An O atom (bonded to 1 In, 1 Ga and 1 Zn; 1.98 Å from the defect) at interstitial H (charge +1; as a hydroxyl; nearest metals In at 2.6 Å, In at 2.6 Å, In at 3.0 Å, Ga at 3.0 Å and Zn at 3.3 Å) in amorphous InGaZnO4 of low density (4.75 g/cm³) was studied in HSE06 on r2SCAN geometries (remark: such values missed their lab check; a learned potential made the glass), where its C_Q(¹⁷O) equals -4.98 MHz.